First-principles data

At the DFT (r2SCAN) level, WRe<sub>3</sub>N (#186) shows a net moment of 0.00 μB/atom.